DFT results

Compound	System	Functional	Remark	Result
dissociation of adsorbed HCOO into adsorbed HCO and O on Ir(111)	-	harmonic transition-state theory on r²SCAN+rVV10//rev-vdW-DF2	the same calculation in rev-vdW-DF2 missed its lab check on barriers	log10 of the forward rate constant in s⁻¹ (200 °C) -2.3; log10 of the forward rate constant in s⁻¹ (300 °C) 0.3; log10 of the forward rate constant in s⁻¹ (400 °C) 2.2; log10 of the backward rate constant in s⁻¹ (300 °C, per site at unit coverages) 4.2
cyclo[CCCHCHCH]_ad → CHCHCHCC_ad on the (111) surface of Mo	-	harmonic transition-state theory on rev-vdW-DF2	this method missed its lab check on barriers	log10 of the forward rate constant in s⁻¹ (200 °C) 4.4; log10 of the forward rate constant in s⁻¹ (300 °C) 6.0; log10 of the forward rate constant in s⁻¹ (400 °C) 7.1; log10 of the backward rate constant in s⁻¹ (300 °C) 3.1
the reaction RuH(PF3)2* → Ru(PF3)2* + H* on Ru(0001)	-	harmonic transition-state theory on optB88-vdW//rev-vdW-DF2	the same calculation in rev-vdW-DF2 missed its lab check on barriers; a bond is so stretched that an adsorbate may be little more than its pieces; a ligand is bound by another atom than usual	log10 of the forward rate constant in s⁻¹ (200 °C) 10.0; log10 of the forward rate constant in s⁻¹ (300 °C) 10.5; log10 of the forward rate constant in s⁻¹ (400 °C) 10.9
SiF3_ads → SiF2_ads + F_ads on silicon-terminated CoSi2(111)	-	harmonic transition-state theory on r²SCAN+rVV10//rev-vdW-DF2	the same calculation in rev-vdW-DF2 missed its lab check on barriers	log10 of the forward rate constant in s⁻¹ (200 °C) 5.5; log10 of the forward rate constant in s⁻¹ (300 °C) 6.7; log10 of the forward rate constant in s⁻¹ (400 °C) 7.6; log10 of the backward rate constant in s⁻¹ (300 °C, per site at unit coverages) 10.8
the reaction AlFI3* → AlI3* + F* on Al-terminated γ-TiAl(110)	-	harmonic transition-state theory on RPBE//rev-vdW-DF2	the path may rise further; only an estimate, as no saddle converged; a reactant or product has no intact minimum; further bonds break past the saddle	log10 of the forward rate constant in s⁻¹ (200 °C) 1.7; log10 of the forward rate constant in s⁻¹ (300 °C) 3.6; log10 of the forward rate constant in s⁻¹ (400 °C) 5.0
RhCl3(ad) + H(ad) → RhCl2(ad) + HCl(ad) on RhSi(011) (MnP prototype, Si termination, b < a < c)	-	harmonic transition-state theory on RPBE//rev-vdW-DF2	the saddle is only one stage's, and another may be higher; DFT didn't follow the whole path	log10 of the forward rate constant in s⁻¹ (200 °C, per site at unit coverages) 4.9; log10 of the forward rate constant in s⁻¹ (300 °C, per site at unit coverages) 6.4; log10 of the forward rate constant in s⁻¹ (400 °C, per site at unit coverages) 7.5; log10 of the backward rate constant in s⁻¹ (300 °C, per site at unit coverages) 9.4
the reaction SiCl* → Cl* + Si* on Ni/Si-terminated NiSi(111)	-	harmonic transition-state theory on optB88-vdW//rev-vdW-DF2	the same calculation in rev-vdW-DF2 missed its lab check on barriers	log10 of the forward rate constant in s⁻¹ (200 °C) 4.6; log10 of the forward rate constant in s⁻¹ (300 °C) 5.9; log10 of the forward rate constant in s⁻¹ (400 °C) 6.9; log10 of the backward rate constant in s⁻¹ (300 °C, per site at unit coverages) 2.7
dissociation of adsorbed SiHCl into adsorbed SiH and Cl on Rh(211)	-	harmonic transition-state theory on r²SCAN+rVV10//rev-vdW-DF2	the same calculation in rev-vdW-DF2 missed its lab check on barriers; no saddle, as the path falls straight to the products; the slab's lower magnetic state isn't used	log10 of the forward rate constant in s⁻¹ (200 °C) 11.4; log10 of the forward rate constant in s⁻¹ (300 °C) 11.6; log10 of the forward rate constant in s⁻¹ (400 °C) 11.7; log10 of the backward rate constant in s⁻¹ (300 °C, per site at unit coverages) 0.3
dissociation of adsorbed PtCl(CO) into adsorbed Pt(CO) and an adsorbed Cl atom on Si-terminated PtSi(011) (axes b < a < c)	-	harmonic transition-state theory on r²SCAN+rVV10//rev-vdW-DF2	the same calculation in rev-vdW-DF2 missed its lab check on barriers	log10 of the forward rate constant in s⁻¹ (200 °C) 11.2; log10 of the forward rate constant in s⁻¹ (300 °C) 11.4; log10 of the forward rate constant in s⁻¹ (400 °C) 11.5; log10 of the backward rate constant in s⁻¹ (300 °C, per site at unit coverages) 4.5
reaction Ti(NH2)CpCl2* → TiCp(NH)Cl2* + H* on N/Ti-terminated TiN(100)	-	harmonic transition-state theory on r²SCAN+rVV10//rev-vdW-DF2	the same calculation in rev-vdW-DF2 missed its lab check on barriers; further bonds break past the saddle	log10 of the forward rate constant in s⁻¹ (200 °C) 1.6; log10 of the forward rate constant in s⁻¹ (300 °C) 3.6; log10 of the forward rate constant in s⁻¹ (400 °C) 5.0; log10 of the backward rate constant in s⁻¹ (300 °C, per site at unit coverages) 8.4
reaction Cu(dmap)2* → Cu(CH3N(CH3)CH2C(CH3)O)(dmap)* + H* on Al-terminated θ-CuAl2(001) precovered with 3.8 CH3 per nm²	1.83 nm² cell, dmap: 1-dimethylamino-2-propoxide	harmonic transition-state theory on rev-vdW-DF2	this method missed its lab check on clean surfaces' barriers; the surface itself rearranges; the layer rearranges into a higher form than its reference, and a lower one may exist; the barrier may be too high, as the path starts above the reactants' lowest state; the search may have missed a lower arrangement of the layer; may be too fast, as any rise to the separated fragments isn't counted	log10 of the forward rate constant in s⁻¹ (200 °C) -1.9; log10 of the forward rate constant in s⁻¹ (300 °C) 0.9; log10 of the forward rate constant in s⁻¹ (400 °C) 2.9
HF_ad → F_ad + H_ad on MoSi2(10-11) (hexagonal, Si termination)	-	harmonic transition-state theory on rev-vdW-DF2	this method missed its lab check on barriers	log10 of the forward rate constant in s⁻¹ (200 °C) 8.7; log10 of the forward rate constant in s⁻¹ (300 °C) 9.1; log10 of the forward rate constant in s⁻¹ (400 °C) 9.4; log10 of the backward rate constant in s⁻¹ (300 °C, per site at unit coverages) -2.2; log10 of the reaction probability per collision from the gas (300 °C) -2.8
bond cleavage in MoO2(NH)* yielding MoO(NH)* and O* on the Mo/N-terminated (001) facet of β-phase Mo2N	-	harmonic transition-state theory on rev-vdW-DF2	this method missed its lab check on barriers; the saddle has no imaginary mode on a rigid slab	log10 of the forward rate constant in s⁻¹ (200 °C) 3.1; log10 of the forward rate constant in s⁻¹ (300 °C) 4.8; log10 of the forward rate constant in s⁻¹ (400 °C) 6.0; log10 of the backward rate constant in s⁻¹ (300 °C, per site at unit coverages) 6.1
reaction Al(CH3)2(Cp)* → Al(CH3)2* + (Cp)* on Al/Sc-terminated Al3Sc(111)	-	harmonic transition-state theory on optB88-vdW//rev-vdW-DF2	the same calculation in rev-vdW-DF2 missed its lab check on barriers	log10 of the forward rate constant in s⁻¹ (200 °C) 10.9; log10 of the forward rate constant in s⁻¹ (300 °C) 11.2; log10 of the forward rate constant in s⁻¹ (400 °C) 11.4; log10 of the backward rate constant in s⁻¹ (300 °C, per site at unit coverages) 2.8; log10 of the reaction probability per collision from the gas (300 °C) 0.0
CH3C(O)CHCCH2* → CH3CO* + CH2CCH* over the Si-terminated (011) facet of IrSi (b < a < c)	-	harmonic transition-state theory on rev-vdW-DF2	this method missed its lab check on barriers	log10 of the forward rate constant in s⁻¹ (200 °C) 3.7; log10 of the forward rate constant in s⁻¹ (300 °C) 5.2; log10 of the forward rate constant in s⁻¹ (400 °C) 6.2; log10 of the backward rate constant in s⁻¹ (300 °C, per site at unit coverages) 7.5; log10 of the reaction probability per collision from the gas (300 °C) 0.0
dissociation of adsorbed CH3N(CH2)NH2 into adsorbed CH3N(CH)NH2 and H on Ni(111)	-	harmonic transition-state theory on RPBE//rev-vdW-DF2	-	log10 of the forward rate constant in s⁻¹ (200 °C) 6.9; log10 of the forward rate constant in s⁻¹ (300 °C) 8.0; log10 of the forward rate constant in s⁻¹ (400 °C) 8.7; log10 of the backward rate constant in s⁻¹ (300 °C, per site at unit coverages) 4.2
reaction of adsorbed MoO2Cl2 with adsorbed H to form adsorbed MoO2Cl and adsorbed HCl on the Si-terminated (110) facet of Mo5Si3	-	harmonic transition-state theory on rev-vdW-DF2	this method missed its lab check on barriers	log10 of the forward rate constant in s⁻¹ (200 °C, per site at unit coverages) -1.8; log10 of the forward rate constant in s⁻¹ (300 °C, per site at unit coverages) 1.2; log10 of the forward rate constant in s⁻¹ (400 °C, per site at unit coverages) 3.4; log10 of the backward rate constant in s⁻¹ (300 °C, per site at unit coverages) 8.7
reaction Al(N(CH3)2)2* + TiCpCl3* → Al(N(CH3)2)2Cl* + TiCpCl2* on Al-terminated Al3Ti(110)	-	harmonic transition-state theory on r²SCAN+rVV10//rev-vdW-DF2	the same calculation in rev-vdW-DF2 missed its lab check on barriers; may include the slab's own magnetism	log10 of the forward rate constant in s⁻¹ (200 °C, per site at unit coverages) 10.5; log10 of the forward rate constant in s⁻¹ (300 °C, per site at unit coverages) 10.6; log10 of the forward rate constant in s⁻¹ (400 °C, per site at unit coverages) 10.7; log10 of the backward rate constant in s⁻¹ (300 °C, per site at unit coverages) 1.6
acac_ad + HCOOH_ad → Hacac_ad + HCOO_ad on the (0001) surface of Co	Hacac: acetylacetone (enol), acac: acetylacetonate	harmonic transition-state theory on r²SCAN+rVV10//rev-vdW-DF2	the same calculation in rev-vdW-DF2 missed its lab check on barriers	log10 of the forward rate constant in s⁻¹ (200 °C, per site at unit coverages) 7.0; log10 of the forward rate constant in s⁻¹ (300 °C, per site at unit coverages) 7.9; log10 of the forward rate constant in s⁻¹ (400 °C, per site at unit coverages) 8.5; log10 of the backward rate constant in s⁻¹ (300 °C, per site at unit coverages) 8.7
reaction of adsorbed Ta(CH3)F4 with adsorbed H to form adsorbed TaF4 and adsorbed CH4 on the Al-terminated (110) facet of Al3Ta	-	harmonic transition-state theory on r²SCAN+rVV10//rev-vdW-DF2	the same calculation in rev-vdW-DF2 missed its lab check on barriers; a lower minimum lies just before the saddle	log10 of the forward rate constant in s⁻¹ (200 °C, per site at unit coverages) 7.1; log10 of the forward rate constant in s⁻¹ (300 °C, per site at unit coverages) 8.1; log10 of the forward rate constant in s⁻¹ (400 °C, per site at unit coverages) 8.8
reaction Ti(CH3CH(CH3)O)* + H* → Ti* + CH3CH(CH3)OH* on Si-terminated C49-TiSi2(021) (axes a < c < b)	-	harmonic transition-state theory on RPBE//rev-vdW-DF2	only an estimate, as no saddle converged	log10 of the forward rate constant in s⁻¹ (200 °C, per site at unit coverages) -11.7; log10 of the forward rate constant in s⁻¹ (300 °C, per site at unit coverages) -7.4; log10 of the forward rate constant in s⁻¹ (400 °C, per site at unit coverages) -4.4; log10 of the backward rate constant in s⁻¹ (300 °C, per site at unit coverages) 10.0
dissociation of adsorbed CH2NH into adsorbed CHNH and H on Pt(111)	-	harmonic transition-state theory on RPBE//rev-vdW-DF2	-	log10 of the forward rate constant in s⁻¹ (200 °C) 7.8; log10 of the forward rate constant in s⁻¹ (300 °C) 8.9; log10 of the forward rate constant in s⁻¹ (400 °C) 9.6; log10 of the backward rate constant in s⁻¹ (300 °C, per site at unit coverages) 4.8; log10 of the reaction probability per collision from the gas (300 °C) -4.6
the reaction Co(iPr-amd)* + H* → Co* + HiPr-amd* on Al/Co-terminated CoAl(110)	HiPr-amd: N,N'-diisopropylacetamidine, iPr-amd: N,N'-diisopropylacetamidinate	harmonic transition-state theory on rev-vdW-DF2	this method missed its lab check on barriers; the program warned about an electronic state; the saddle is only one stage's, and another may be higher; DFT didn't follow the whole path	log10 of the forward rate constant in s⁻¹ (200 °C, per site at unit coverages) -2.7; log10 of the forward rate constant in s⁻¹ (300 °C, per site at unit coverages) 0.1; log10 of the forward rate constant in s⁻¹ (400 °C, per site at unit coverages) 2.1; log10 of the backward rate constant in s⁻¹ (300 °C, per site at unit coverages) 7.9
dissociation of adsorbed AlH3Cl into adsorbed AlH3 and Cl on Cu(111)	-	harmonic transition-state theory on optB88-vdW//rev-vdW-DF2	the same calculation in rev-vdW-DF2 missed its lab check on barriers	log10 of the forward rate constant in s⁻¹ (200 °C) 6.9; log10 of the forward rate constant in s⁻¹ (300 °C) 8.0; log10 of the forward rate constant in s⁻¹ (400 °C) 8.7; log10 of the backward rate constant in s⁻¹ (300 °C, per site at unit coverages) 11.7